Simulation summary

r2SCAN+rVV10 on rev-vdW-DF2 geometries gives an ordered monolayer of the aminosilane C16H37NSi (O-H* + R-SiMe2(NMe2) → O-SiMe2R* + HNMe2, R = dodecyl) on hydroxylated monoclinic HfO₂(1̄11) with 2.3 terminal and 2.3 bridging OH per nm² (Γ = 2.29 molecules nm⁻², 1/cell) (remark: not checked against measurements) a ΔE_rxn per molecule (vs uncoated surface + gas, negative if favourable) of -1.92 eV.
G0W0@ωB97X-D3(BJ)//ωB97X-D3(BJ) predicts that gaseous CFCl2Br (name: bromodichlorofluoromethane) (remark: not checked against measurements) has a negative of the energy of occupied level 9 relative to vacuum, counted from the highest, degenerate levels grouped of 21.8 eV, a negative of the energy of occupied level 10 relative to vacuum, counted from the highest, degenerate levels grouped of 25.6 eV, a negative of the energy of occupied level 11 relative to vacuum, counted from the highest, degenerate levels grouped of 26.1 eV, a negative of the energy of occupied level 12 relative to vacuum, counted from the highest, degenerate levels grouped of 28.6 eV and a negative of the energy of occupied level 13 relative to vacuum, counted from the highest, degenerate levels grouped of 39.5 eV.
PBEsol on HSE06 geometries predicts that substitutional hafnium in cubic C in Fd3̄m (charge -1, spin 1/2, about D2d symmetry, nucleus: C with 4 C at 1.54 to 1.57 Å, 2.96 Å from the atom with the most spin, mean of 8 alike) has a carbon-13 contact hyperfine coupling of 12.6 MHz, a ¹³C anisotropic hyperfine parameter b (A∥ = a + 2b) of 0.28 MHz and a Voronoi spin population of the atom of 0.010 electrons.
binary-encounter-Bethe (BEB) theory on G0W0 levels//ωB97X-D3(BJ) gives gaseous ZrCl4(C2H4) (name: tetrachloro(ethylene)zirconium) (remark: not checked against measurements) an electron-impact total ionization cross section (TICS) at 12 eV of 0.205 Å², an electron-impact total ionization cross section (TICS) at 15 eV of 3.13 Å², an electron-impact total ionization cross section (TICS) at 20 eV of 8.82 Å², an electron-impact total ionization cross section (TICS) at 30 eV of 16.3 Å², an electron-impact total ionization cross section (TICS) at 50 eV of 22.1 Å² and an electron-impact total ionization cross section (TICS) at 70 eV of 23.1 Å².
rev-vdW-DF2 predicts that the band of the bend of OH bonded to two Al (the 3rd highest in wavenumber of 3 such; 4 modes per cell) at the reacting site after the step O-H* + O-MoF5* → (O)2MoF4* + HF (earlier: MoF6 binds at O-H and loses F as HF) on surface-hydroxylated α-Al₂O₃(0001) with bridge-bonded OH at an areal density of 15.3 nm⁻² (1.4 nm² supercell) (remark: not checked against measurements; the product may have lower forms) has a per-cell infrared absorption intensity for light polarized normal to the surface of 110 km/mol.
CCSD(T)//ωB97X-D3(BJ) predicts that gaseous Zr(MeCp)Me (name: methyl(methylcyclopentadienyl)zirconium) (remark: not checked against measurements) has an IE_v of 5.93 eV, an adiabatic ionization energy of 5.71 eV and an electron affinity (vertical) of 0.37 eV.
HSE06-D3(BJ)//r2SCAN+rVV10 with a CCSD(T) cluster correction predicts that the etch step (*O)3Si(NH2) + HF(g) → (*O)2SiF(NH2) + *OH (HF breaking the Si-O back bond) on α-cristobalite SiO₂(101) at 4.9 NH₂/nm² (1.63 nm² supercell) (remark: r2SCAN+rVV10 missed its lab check on barriers; a higher saddle may lie on the way; the saddle covers only a later part of the step; the surface is metastable, as it has a lower form) has an activation energy from the adsorbed state of 1.54 eV and an energy of the transition state with respect to the infinitely separated reactants of 0.90 eV.
harmonic transition-state theory on rev-vdW-DF2 gives the dissociation of adsorbed CCHCHCHCHC into adsorbed CCHCHCHCC and H on N-precovered Ir(111) (3.9 N atoms per nm²) (1.03 nm² surface supercell) (remark: this method missed its lab check on clean surfaces' barriers) a log10 of the reverse rate constant in s⁻¹ at 300 °C, per site at unit coverages of 3.4.
r2SCAN+rVV10 gives a Si₂Ge-back-bonded Ge dangling bond near the interface of SiO₂ with strain-free Si₀.₂₅Ge₀.₇₅(001) (0.9 Å into the Si0.25Ge0.75 from interface 1, total charge 0, reaction: Ge-H + H2O → Ge-OH + H2) (remark: one path at one site in one model; an end point may not be fully relaxed; the reactants have a lower arrangement; the products have a lower arrangement; not checked against measurements) a reaction energy (negative = exothermic) of 0.83 eV.
PBEsol predicts that Rh solute at the Σ11 (332)/[11̄0] symmetrical tilt grain boundary of bcc Mo (one solute per 0.93 nm² of boundary area) (remark: only its sign in r2SCAN was checked against measurements) has a ΔW_sep per solute atom (Rice-Wang), solute at the most stable site of either fracture surface, negative for embrittlement of 0.33 eV.
LAK on r2SCAN geometries predicts that a Zn atom (bonded to 5 O; 3.94 Å from the defect) at an O vacancy (charge 0; the missing O was bonded to 1 Ga and 3 Zn; nearest metals Ga at 1.4 Å, Zn at 1.6 Å, Zn at 2.2 Å, Zn at 2.3 Å and Zn at 3.2 Å) in amorphous Ga-Zn-O with Ga:Zn = 1:2 (remark: such values missed their lab check; a learned potential made the glass) has a ⁶⁷Zn C_Q of 26.6 MHz.
PBEsol gives Ni at the coincidence interface of Ru(0001) with N-terminated TiN(111) (one solute atom per 1.01 nm², matched at 16:13 surface cells, rotated by 13.9°, TiN strained by 0.3% and 0.3%) (remark: the same calculation in r2SCAN missed its lab check; an idealized interface, with no sites tried inside the TiN) a change in ideal work of separation per segregant atom, Rice-Wang thermodynamic model, segregant on the Ru fracture surface (negative if embrittling) of 0.09 eV.
r2SCAN+rVV10 gives niobium cluster containing 6 atoms, supported on tantalum(110) (minimum-energy configuration found, non-reacted with the surface) (remark: this method missed its lab check) an Eb = [n E_adatom/slab − E_cluster/slab − (n − 1) E_slab]/n of 0.60 eV, a detachment energy of one atom to an isolated adatom of 0.83 eV, an energy per atom above the bulk-metal reference of 0.34 eV, a mean adsorption energy per atom relative to free atoms (positive = exothermic) of 6.42 eV, a dissociation energy into adsorbed 4-atom and 2-atom clusters of 1.05 eV and a dissociation energy into adsorbed 3-atom and 3-atom clusters of 1.11 eV.
HSE06 gives Sc on Hf's site next to Ta on Hf's site in HfZrO4 in Pc (polar orthorhombic phase, Hf and Zr in alternate (001) planes, charge -1, spin 1/2, about C1 symmetry, nucleus: O with 1 Ta at 2.05 Å, 1 Zr at 2.13 Å and 1 Hf at 2.15 Å, 2.05 Å from the atom with the most spin) a ¹⁷O principal hyperfine coupling constant (smallest in magnitude) of -3.00 MHz, an oxygen-17 hyperfine interaction tensor eigenvalue with the middle absolute value of 6.96 MHz, a ¹⁷O HFC principal value Aii (greatest in magnitude) of 8.30 MHz and a core contribution to the ¹⁷O Fermi contact term of 0.85 MHz.
CCSD(T)//ωB97X-D3(BJ) gives the gas-phase dissociation RhCp(OH2) → Rh(OH2) + Cp (remark: not checked against measurements; a ground state's spin is unsure) a ΔE_diss(0 K) of 3.68 eV.
r2SCAN gives F-43m AlSb containing 2.7×10²⁰ cm⁻³ of C_Sb defects (1.56% of Sb sites) (neutral dopants in a periodic supercell, lattice constants fixed at the undoped r2SCAN+rVV10 values, without SOC) (remark: not checked against measurements) an Ω_cell × rms hole–dopant matrix element Mkk′ for k and k′ 0.44 Å⁻¹ apart at 0.16 eV from the band edge of 13 eV Å³.
r2SCAN predicts that F-43m GaP containing 7.7×10²⁰ cm⁻³ of Cd_Ga defects (3.12% of Ga sites) (neutral dopants in a periodic supercell, undoped r2SCAN lattice parameters, without SOC) (remark: the same calculation in HSE06 missed its lab check) has a rigid-band m*_opt of the dopant-free host at matched hole concentration of 0.456 mₑ and an unscreened plasma energy of the undoped host in the rigid-band approximation at the same hole concentration of 1.53 eV.
r2SCAN gives polar orthorhombic (Pca21) HfO2 with Eu on 18.8% of the cation sites and compensating vacancies on 4.69% of the O sites (stress-free, one quasi-random Hf26Eu6O61 cell, single domain, axis 1 the long one and 3 along the polarization as counted from fluorite) (remark: not checked against measurements; the polar phase is strongly distorted; a more distorted form of the stress-free polar phase is lower) an elastic tensor component C11 of 274 GPa, an elastic tensor component C22 of 355 GPa, an elastic tensor component C33 of 356 GPa, an elastic tensor component C23 of 131 GPa, an elastic tensor component C13 of 122 GPa and an elastic tensor component C12 of 107 GPa.
r2SCAN gives a Zn atom (bonded to 4 O; 2.71 Å from the defect) at interstitial H (charge -1; as a hydroxyl; nearest metals Zn at 2.5 Å, Zn at 2.6 Å, Ga at 2.6 Å, Zn at 2.7 Å and Zn at 3.0 Å) in amorphous In-Ga-Zn-O (In:Ga:Zn = 5:1:6) (remark: such values missed their lab check; a learned potential made the glass; it may ionize in a larger cell; metals trap two of the electrons, and in HSE06 such forms are almost never as stable as charge +1; includes a lasting rearrangement of the glass) a ⁶⁷Zn C_Q of 38.1 MHz and an asymmetry parameter η of the electric field gradient tensor of 0.47.
PBEsol on HSE06 geometries gives a defect pair of a nitrogen substitutional on oxygen and a silicon substitutional on zirconium in baddeleyite (ZrO₂) (charge 0, spin 1/2, on the O site with 4 Zr at a mean 2.21 Å, about C1 symmetry, nucleus: O with 3 Zr at 2.04 to 2.12 Å, 2.64 Å from the atom with the most spin) (remark: this charge is never the stable one) a ¹⁷O A_iso of -3.60 MHz, an anisotropic ¹⁷O hyperfine coupling constant b (A∥ = a + 2b) of -2.50 MHz, a ¹⁷O CQ of -1.19 MHz and a Voronoi spin population of the atom of 0.015 electrons.
r2SCAN+rVV10//rev-vdW-DF2 predicts that an adlayer of TiCp on Si/Ti-terminated Ti5Si3(0001) (1.44 nm² surface supercell) (remark: not checked against measurements; at best metastable in rev-vdW-DF2; run without spin, with rev-vdW-DF2's change with spin added) has an adlayer formation energy per adsorbate at 4.9/nm², with bulk Ti, gaseous CH₄ and gaseous H₂ as reference states of 4.87 eV.
r2SCAN+rVV10 gives Hf adatom on freestanding 1H-MoS₂ (monolayer) with one Mo atom substituted by Re (TS for passing through the sheet) a shortest Hf-Mo distance of 2.91 Å and a deformation energy of the sheet of 7.64 eV.
r2SCAN predicts that the recoil ejection of Mg from the surface of initially bare MgO(100), then modified (O replaced by 2 F: 5.7 per nm²) (kick along the outward normal to the Mg atom, which has 3 Mg-O and 2 Mg-F bonds to the surface and lies 2.27 Å below the highest atom, 1.41 nm² cell at 0 K) has a mean Mg–O anchoring bond length, pre-kick of 2.03 Å, a mean Mg–F anchoring bond length, pre-kick of 1.96 Å, a pre-kick Bader charge of the kicked Mg of 1.68 e, a mean partial charge from Bader analysis on the fluorine attached to it before momentum transfer of -0.88 e and a mean partial charge from Bader analysis on the oxygen attached to it before momentum transfer of -1.65 e.
ωB97M-V/C-PCM//B3LYP-D4 gives the oxidative attack of H₂O₂ on the Si–Si bond of Si(SiH₃)F₂–SiH₃ (a cluster representing silicon) in water (no further explicit waters, etchant at 1 mol/L, one-step oxidation) (remark: this method missed its lab check) a reactant-complex free energy at 25 °C, referenced to the free reactants of 24.5 kJ mol⁻¹ and a ΔG(separated reactants → product complex) at 25 °C of -541.3 kJ mol⁻¹.